Calculations on Ti4CN3 (Pmmm, #47) with HISS yield a density of states within about 0.2 eV of the Fermi level of 0.293 states/eV per atom.

With DFT-LDA, we obtain for YPb (Cmcm, #63) a density of states within about 0.2 eV of the Fermi level of 0.616 states/eV per atom and a mean Fermi velocity of 4.488 10⁵ m/s.

With HISS, we obtain for L12 Ag3In a density of states within about 0.2 eV of the Fermi level of 0.233 states/eV per atom and a mean Fermi velocity of 14.95 10⁵ m/s.

With PBEsol+SOC, we obtain for TiRuIrGa (F-43m, #216) a density of states within about 0.2 eV of the Fermi level of 0.125 states/eV per atom.

With GGA-PBEsol, we obtain for ordered W0.5Mo0.5 (Fd-3m, #227) a density of states within about 0.2 eV of the Fermi level of 0.551 states/eV per atom, a Drude plasma energy (mean over directions) of 7.685 eV, a resistivity times mean free path, ρλ (mean over directions) of 7.558 10⁻¹⁶ Ω m² and an energy relative to the Cmmm structure of -3.38 meV/atom.

With r²SCAN, we obtain for Nb2Ta4Mo3 (P-3m1) (on the lattice of Nb2W4Mo3) a density of states within about 0.2 eV of the Fermi level of 0.832 states/eV per atom.

Calculations on VPd7 (I4/mmm) (+1% uniaxial strain along [110]) with HISS yield a density of states within about 0.2 eV of the Fermi level of 0.386 states/eV per atom, an energy relative to the unstrained cell of 0.943 meV/atom and a uniaxial stress, positive in tension of 1.901 GPa.

Calculations on niobium germanium carbide MAX phase (P63/mmc, #194) with HSE03 yield a density of states within about 0.2 eV of the Fermi level of 0.302 states/eV per atom.

Calculations on Y3SiC (Pm-3m, #221) (with the lattice vectors of Sc3SiC) with GGA-PBEsol yield a density of states within about 0.2 eV of the Fermi level of 0.311 states/eV per atom.

With AM05, we obtain for TiTa2Cr (P4/mmm, #123) a density of states within about 0.2 eV of the Fermi level of 1.543 states/eV per atom and a mean Fermi velocity of 3.312 10⁵ m/s.

Calculations on VNb4 (R-3m) (on the lattice of VMo4) with HSEsol+SOC yield a density of states within about 0.2 eV of the Fermi level of 1.179 states/eV per atom.

Calculations on Ti2NbRhAl4 (Pmmm, #47) with PBEsol+SOC yield a density of states within about 0.2 eV of the Fermi level of 0.693 states/eV per atom.

With mBEEF, we obtain for Ti3Ge (Pm-3n, #223) (with the lattice vectors of Ti3Sn) a density of states within about 0.2 eV of the Fermi level of 0.611 states/eV per atom, a spin polarisation near the Fermi level of -6.85 % and a largest spin moment on one atom of 0.960 μB.

With HSE, we obtain for WCoPt (Imm2, #44) (uniaxial [010] strain of +2%) a density of states within about 0.2 eV of the Fermi level of 0.456 states/eV per atom, a mean Fermi velocity of 6.728 10⁵ m/s, an energy relative to the unstrained cell of 4.208 meV/atom and a uniaxial stress, positive in tension of 5.057 GPa.

With r²SCAN, we obtain for Nb4V3Mo2 (P-3m1, #164) a density of states within about 0.2 eV of the Fermi level of 1.099 states/eV per atom.

Calculations on Ta4W2Ti3 (P-3m1, #164) with r²SCAN yield a density of states within about 0.2 eV of the Fermi level of 1.395 states/eV per atom.

Calculations on Ti4IrAg (P4/mmm, #123) (pressure: 4 GPa) with PBEsol+SOC yield a density of states within about 0.2 eV of the Fermi level of 0.536 states/eV per atom.

With r2SCAN+SOC, we obtain for Pt5AlGe (P4/mmm, #123) a density of states within about 0.2 eV of the Fermi level of 0.449 states/eV per atom.

With WC, we obtain for Bi2O2Te (I4/mmm) (+3% uniaxial strain along [001]) a density of states within about 0.2 eV of the Fermi level of 0.082 states/eV per atom.

Calculations on TiW2Mo2C5 (P3m1, #156) with DFT-LDA yield a density of states within about 0.2 eV of the Fermi level of 0.475 states/eV per atom and a largest spin moment on one atom of 0.001 μB.

With r²SCAN, we obtain for BaCu2As2 (P4/nmm, #129) (strained +2.4% in shear between [001] and [100]) a density of states within about 0.2 eV of the Fermi level of 0.387 states/eV per atom, an energy relative to the unstrained cell of 2.190 meV/atom and a shear stress of 1.448 GPa.

With GGA-PBEsol, we obtain for KAg2Sb (Fm-3m, #225) (with the lattice vectors of KNa2Sb) a density of states within about 0.2 eV of the Fermi level of 0.217 states/eV per atom and a mean Fermi velocity of 6.007 10⁵ m/s.

With r²SCAN, we obtain for BaSrCu3O5 (Amm2, #38) ((001) in-plane biaxial strain of -3%) a density of states within about 0.2 eV of the Fermi level of 0.229 states/eV per atom, an energy relative to the unstrained cell of 10.01 meV/atom and a mean in-plane stress, positive in tension of -0.248 GPa.

With BEEF-vdW, we obtain for Mg4PtCu (I422, #97) (remark: doubtful) a density of states within about 0.2 eV of the Fermi level of 0.446 states/eV per atom.